{"formula": "C dangling bond (backed by three Si) near the interface of nitrided SiO2 on 4H-SiC(11-20)", "case": "interface 1, 0.8 Å inside the 4H-SiC", "xc": "hybrid DFT (HSE06)", "remark": "one site in one model", "spin-only total magnetic moment of the supercell, charge state +1 [μ_B]": 0.00, "C–Si bond length, the shortest bond of the C atom, in charge state +1 [angstrom]": 1.847, "intrinsic atomic orbital charge, C atom, q = +1 [e]": -0.64}
{"formula": "interstitial O near the interface of amorphous HfO2 on amorphous In3GaZn2O8", "case": "5.9 Å into the amorphous HfO2 from interface 1, bonded to 2 Hf + 1 O at charge +2, bonded to 3 Hf at charge -2", "xc": "hybrid DFT (HSE06)", "remark": "one site in one model", "spin-only total magnetic moment of the supercell, charge state +1 [μ_B]": 1, "O–Hf bond length, the shortest bond of the O atom, in charge state +1 [angstrom]": 2.096, "intrinsic atomic orbital charge, O atom, q = +1 [e]": -0.65, "maximum Hirshfeld spin moment on a single atom (O), charge state +1 [μ_B]": 0.55}
{"formula": "an O vacancy near the interface of amorphous HfO2 on amorphous Al2O3", "case": "0.5 Å into the amorphous HfO2 from interface 2, at a site bonded to 1 Al + 3 Hf", "xc": "hybrid DFT (HSE06)", "remark": "one site in one model", "spin-only total magnetic moment of the supercell, charge state +2 [μ_B]": 0.00, "minimum Al-Hf distance across the vacancy (q = +2) [angstrom]": 3.01}
{"formula": "V_O–N complex near the a-SiO₂/a-InGaZnO₄ interface", "case": "a-InGaZnO₄ side of interface 1, d = 6.4 Å", "xc": "hybrid DFT (HSE06)", "remark": "one site in one model", "spin-only total magnetic moment of the supercell, charge state +1 [μ_B]": 0.00, "N–O bond length, the shortest bond of the N atom, in charge state +1 [angstrom]": 1.494, "intrinsic atomic orbital charge, N atom, q = +1 [e]": -0.73}
{"formula": "an adatom of Mo on free-standing monolayer 2H-MoS2", "xc": "hybrid DFT (HSE06)", "remark": "the same atoms are lower as another defect; such sites, shapes and spins missed their lab check", "N_↑ − N_↓ (q = +1) [μ_B]": 5, "N_↑ − N_↓ (q = -1) [μ_B]": 3}
{"formula": "O-deficient site (V_O) with 2 H added, close to the a-Al₂O₃/a-InGaZn₄O₇ interface", "case": "a-Al₂O₃ side of interface 1, d = 0.7 Å", "xc": "hybrid DFT (HSE06)", "remark": "one site in one model", "spin-only total magnetic moment of the supercell, charge state +2 [μ_B]": 0.00}
{"formula": "an extra Na atom in silicon-rich hydrogenated amorphous silicon nitride (SiN:H) with 13% H", "case": "charge +1, mean over cells", "xc": "DFT (r2SCAN)", "remark": "the glass is a bond-switching model", "total magnetization at the diffusion saddle point [μ_B]": 0, "Na nearest-neighbor distance at the top of the migration barrier [angstrom]": 1.97, "strain energy of the glass at the transition state of migration [eV]": 0.98}
{"formula": "V_O near the interface of SiO₂ and Si₃N₄, with SiO₂ on top", "case": "a-SiO₂ side, 4.1 Å from interface 2, site with 2 Si nearest neighbors", "xc": "hybrid DFT (HSE06)", "remark": "one site in one model", "spin-only total magnetic moment of the supercell, charge state +2 [μ_B]": 0.00, "shortest Si-Si distance across the vacancy in charge state +2 [angstrom]": 5.90}
{"formula": "interstitial H near the interface of ZrO2/SiO2 on Si(001)", "case": "1.7 Å into the amorphous SiO2 from interface 1, the upper (001) face of Si against SiO2, bonded to 1 O at charge +1, bonded to 1 Si at charge -1", "xc": "hybrid DFT (HSE06)", "remark": "one site in one model", "spin-only total magnetic moment of the supercell, charge state +1 [μ_B]": 0.00, "H–O bond length, the shortest bond of the H atom, in charge state +1 [angstrom]": 0.994, "intrinsic atomic orbital charge, H atom, q = +1 [e]": 0.39}
{"formula": "N vacancy near the interface of pseudomorphic Al₀.₂₅Ga₀.₇₅N on GaN(0001)", "case": "Al₀.₂₅Ga₀.₇₅N side of interface 1, which is the Ga-polar (0001) face of GaN, 6.0 Å in, 1 Al + 3 Ga nearest neighbours", "xc": "hybrid DFT (HSE06)", "remark": "one site in one model", "spin-only total magnetic moment of the supercell, charge state -1 [μ_B]": 0.00, "shortest Ga-Ga distance across the vacancy in charge state -1 [angstrom]": 2.65}
{"formula": "H interstitial near the amorphous HfO₂/amorphous InGa₃Zn₂O₈ interface", "case": "on the a-InGa₃Zn₂O₈ side, 0.9 Å from interface 1, bonds to O: 1 at charge +1, 1 at charge -1", "xc": "hybrid DFT (HSE06)", "remark": "one site in one model", "spin-only total magnetic moment of the supercell, charge state +1 [μ_B]": 0.00, "H–O bond length, the shortest bond of the H atom, in charge state +1 [angstrom]": 0.977, "intrinsic atomic orbital charge, H atom, q = +1 [e]": 0.39}
{"formula": "interstitial H near the interface of HfO2/SiO2 on Si0.75Ge0.25(001) strained to Si", "case": "1.6 Å into the amorphous SiO2 from interface 4, the lower (001) face of Si0.75Ge0.25 against SiO2, bonded to 1 O at charge +1, bonded to 1 Si at charge -1", "xc": "hybrid DFT (HSE06)", "remark": "one site in one model", "spin-only total magnetic moment of the supercell, charge state -1 [μ_B]": 0.00, "H–Si bond length, the shortest bond of the H atom, in charge state -1 [angstrom]": 1.497, "intrinsic atomic orbital charge, H atom, q = -1 [e]": -0.17}
{"formula": "H interstitial near the amorphous Al₂O₃/amorphous In₃GaZn₂O₈ interface", "case": "6.8 Å from interface 2 in a-In₃GaZn₂O₈, bonded to 1 O for q = +1 and to 1 In + 1 Zn for q = -1", "xc": "hybrid DFT (HSE06)", "remark": "one site in one model", "spin-only total magnetic moment of the supercell, charge state +1 [μ_B]": 0.00, "H–O bond length, the shortest bond of the H atom, in charge state +1 [angstrom]": 0.994, "intrinsic atomic orbital charge, H atom, q = +1 [e]": 0.36}
{"formula": "an O vacancy with added 2 H near the interface of amorphous HfO2 on amorphous In2O3", "case": "0.6 Å into the amorphous In2O3 from interface 1", "xc": "hybrid DFT (HSE06)", "remark": "one site in one model; the passivant doesn't stay bonded at the defect", "spin-only total magnetic moment of the supercell, charge state +2 [μ_B]": 0.00}
{"formula": "near-interface indium dangling bond (backed by two phosphorus atoms and one oxygen atom) in a stack of Al₂O₃ on indium-terminated InP(001)", "case": "0.4 Å below interface 1 on the InP side, top Al₂O₃/cation-terminated InP(001) interface", "xc": "hybrid DFT (HSE06)", "remark": "one site in one model", "spin-only total magnetic moment of the supercell, charge state -1 [μ_B]": 0.00, "In–O bond length, the shortest bond of the In atom, in charge state -1 [angstrom]": 2.381, "intrinsic atomic orbital charge, In atom, q = -1 [e]": 0.28}
{"formula": "Ga dangling bond (backed by three As) with Si in place of the Ga near the interface of Al2O3 on In0.5Ga0.5As(110)", "case": "In₀.₅Ga₀.₅As side of interface 2, the lower (110) face of In₀.₅Ga₀.₅As against Al₂O₃, 0.8 Å in", "xc": "hybrid DFT (HSE06)", "remark": "one site in one model", "spin-only total magnetic moment of the supercell, charge state +2 [μ_B]": 0.00, "Si–As bond length, the shortest bond of the Si atom, in charge state +2 [angstrom]": 2.311, "intrinsic atomic orbital charge, Si atom, q = +2 [e]": 0.42}
{"formula": "Si vacancy with added 2 H near the interface of SiO2 on Si(001) (model 3)", "case": "at a depth of 3.4 Å in the Si from interface 1", "xc": "hybrid DFT (HSE06)", "remark": "one site in one model", "spin-only total magnetic moment of the supercell, charge state -1 [μ_B]": 1, "maximum Hirshfeld spin moment on a single atom (Si), charge state -1 [μ_B]": 0.26}
{"formula": "same-plane selenium divacancy in freestanding single-layer GeSe with the puckered structure", "xc": "hybrid DFT (HSE06)", "remark": "the same atoms are lower as another defect; such sites, shapes and spins missed their lab check", "N_↑ − N_↓ (q = +2) [μ_B]": 0.0, "N_↑ − N_↓ (q = +1) [μ_B]": 1, "N_↑ − N_↓ (q = 0) [μ_B]": 0.0, "N_↑ − N_↓ (q = -1) [μ_B]": 1, "N_↑ − N_↓ (q = -2) [μ_B]": 0.0}
{"formula": "a Ga vacancy with added 3 H near the interface of amorphous Al2O3 on amorphous InGa3Zn2O8", "case": "2.2 Å into the amorphous InGa3Zn2O8 from interface 1", "xc": "hybrid DFT (HSE06)", "remark": "one site in one model", "spin-only total magnetic moment of the supercell, charge state +2 [μ_B]": 0.00}
{"formula": "Ge vacancy near the pseudomorphic Si₀.₇₅Ge₀.₂₅/Si(001) interface", "case": "d_int = 4.9 Å in Si₀.₇₅Ge₀.₂₅ (interface #1), 1NN shell: 1 Ge, 3 Si", "xc": "hybrid DFT (HSE06)", "remark": "one site in one model", "spin-only total magnetic moment of the supercell, charge state -2 [μ_B]": 0.00, "shortest Si-Si distance across the vacancy in charge state -2 [angstrom]": 2.67}
{"formula": "interstitial H near the interface of h-BN on monolayer MoS2", "case": "3.6 Å into the h-BN from interface 2, bonded to 1 N at charge +1, bonded to 2 B at charge -1", "xc": "HSE06+D3(BJ)", "remark": "one site in one model", "spin-only total magnetic moment of the supercell, charge state 0 [μ_B]": 1, "H–B bond length, the shortest bond of the H atom, in charge state 0 [angstrom]": 1.383, "intrinsic atomic orbital charge, H atom, q = 0 [e]": 0.12, "maximum Hirshfeld spin moment on a single atom (H), charge state 0 [μ_B]": 0.30}
{"formula": "near-interface O vacancy in Si₂N₂O/Si(001)", "case": "a-Si₂N₂O side, 2.3 Å from interface 2, site with 2 Si nearest neighbors", "xc": "hybrid DFT (HSE06)", "remark": "one site in one model", "spin-only total magnetic moment of the supercell, charge state 0 [μ_B]": 0.00, "shortest Si-Si distance across the vacancy in charge state 0 [angstrom]": 2.38}
{"formula": "regular Si-Si bond near the SiO₂/Si₀.₅Ge₀.₅(001) interface with Si₀.₅Ge₀.₅ strained to Si", "case": "1.4 Å into the Si0.5Ge0.5 from interface 1, at a site bonded to 1 Ge + 1 O + 2 Si", "xc": "hybrid DFT (HSE06)", "remark": "one site in one model", "spin-only total magnetic moment of the supercell, charge state 0 [μ_B]": 0.00, "shortest Si-Si distance across the vacancy in charge state 0 [angstrom]": 2.27}
{"formula": "an O vacancy with added F near the interface of amorphous Al2O3 on amorphous InGaZnO4", "case": "2.5 Å into the amorphous InGaZnO4 from interface 2", "xc": "hybrid DFT (HSE06)", "remark": "one site in one model", "spin-only total magnetic moment of the supercell, charge state +1 [μ_B]": 0.00, "F–Ga bond length, the shortest bond of the F atom, in charge state +1 [angstrom]": 1.906, "intrinsic atomic orbital charge, F atom, q = +1 [e]": -0.51}